Calculated properties

* wurtzite ZnO [P6_3mc], N_i, charge +3, atom: Zn with 4 O at 1.84 to 2.16 Å and 1 Zn at 2.75 Å, 2.6 Å from the defect: r²SCAN (remark: metastable, as the same atoms form a lower defect) Bader charge of Zn (ground state) 1.24 e, change in the Bader charge of Zn (from the perfect crystal) -0.03 e
* α-quartz SiO2, F_O–P_Si pair, charge -2, atom: F with 1 Si at 1.71 Å, part of the defect: PBEsol ΔSCF on r²SCAN geometries (remark: such values missed their lab check, which had only other elements) core-level F 1s binding-energy shift (relative to F on O's site at charge +1) -7.51 eV
* a free-standing (110) film of 2 cation layers cut from tetragonal (P42/nmc) ZrO2, indexed on a 3.6 × 3.6 × 5.2 Å cell, bare, held to its symmetry: HSE06 on r²SCAN+rVV10 geometries (remark: this method missed its lab check; keeps its phase only while its symmetry is held; the k-mesh can miss a band edge) ionisation energy (from the bulk band edge, mean of both faces) 8.23 eV
* low-density non-crystalline InGaZnO4 (mass density 4.75 g/cm³), In atom (bonded to 4 O at 2.03 to 2.16 Å), quenched structure 1, no defects: r²SCAN (remark: such values missed their lab check, which had only other elements; a learned potential made the glass) quadrupole coupling C_Q of ¹¹⁵In -360 MHz, field-gradient asymmetry η 0.57
* a free-standing (001) film of 6 cation layers cut from brookite (Pbca) TiO2, indexed on a 9.2 × 5.4 × 5.1 Å cell, with 1 × (O replaced by 2 F) on each face per 50 Å² cell: r²SCAN+rVV10 (remark: not checked against measurements) mean bond length of F bound to 1 cation (at the surface) 1.79 Å, mean Bader charge of F bound to 1 cation (at the surface) -0.65 e, mean bond length of F bound to 2 cations (at the surface) 2.01 Å, mean Bader charge of F bound to 2 cations (at the surface) -0.73 e, mean bond length of O bound to 2 cations (at the surface) 1.83 Å, mean Bader charge of O bound to 2 cations (at the surface) -1.07 e
* bare W(110) surface, reaction [C2H5O]* + HfCp2Me2 → Me* + [C2H5O]Hf(C5H5)2Me (HfCp2Me2 = bis(cyclopentadienyl)dimethylhafnium) at a full inhibitor layer of ethanol (bound by EtOH → C2H5O* + ½ H2; 6.7 per nm²), less one molecule per cell,, supercell area of 1.48 nm²: optB88-vdW//r²SCAN+rVV10 (remark: not checked against measurements; the reference layer relaxed to a lower form) reaction energy (from the separated reactants to the adsorbed products) -0.79 eV
* ZrCo2Si2 [I4/mmm], r2SCAN structure: r²SCAN with spin–orbit coupling + Boltzmann transport with a constant relaxation time (remark: the same calculation in r2SCAN missed its lab check on Hall coefficients for a constant mean free path) ordinary weak-field Hall coefficient at 295 K (negative if electron-like) (field along a) 1.34 ×10⁻¹⁰ m³/C, ordinary weak-field Hall coefficient at 295 K (negative if electron-like) (field along c) 1.54 ×10⁻¹⁰ m³/C, ordinary weak-field Hall coefficient at 295 K (negative if electron-like) (averaged over directions) 1.40 ×10⁻¹⁰ m³/C
* formation of Al(CH3CH(CH2)CH3)2* and (Cp)* from Al(CH3CH(CH2)CH3)2(Cp)* on CoAl(110) terminated by both Al and Co atoms: harmonic transition-state theory on RPBE//rev-vdW-DF2 (remark: the barrier may be too low, as DFT didn't follow the whole path) log10 of the forward rate constant in s⁻¹ (200 °C) 12.6, log10 of the forward rate constant in s⁻¹ (300 °C) 12.8, log10 of the forward rate constant in s⁻¹ (400 °C) 13.0, log10 of the backward rate constant in s⁻¹ (300 °C, per site at unit coverages) 10.9, log10 of the reaction probability per collision from the gas (300 °C) -4.3